r2SCAN gives SrSiP2 in C2/c a theoretical smallest direct gap of 1.18 eV.
HSE06 predicts that BaCdGa4O8 in Imm2 has a theoretical smallest direct gap of 4.10 eV and a theoretical E_gap with SO coupling of 4.05 eV.
HSE06 gives MnCr2F8 in I-42m a theoretical smallest direct gap of 4.54 eV.
r²SCAN+rVV10 gives HgAs2S4 in C2/m a theoretical smallest direct gap of 1.45 eV and a theoretical E_gap with SO coupling of 1.44 eV.
HSE06 predicts that ZnCoFe4O8 in R3m has a theoretical smallest direct gap of 2.59 eV.
HSE06 predicts that EuHgBr2 in R-3m has a theoretical smallest direct gap of 3.15 eV and a theoretical E_gap with SO coupling of 2.91 eV.
HSE06 predicts that KSrNbSe4 in P21/m has a theoretical smallest direct gap of 2.35 eV and a theoretical E_gap with SO coupling of 2.34 eV.
HSE06 predicts that Ba2Cu(BO3)2 in C2/m has a theoretical smallest direct gap of 3.95 eV.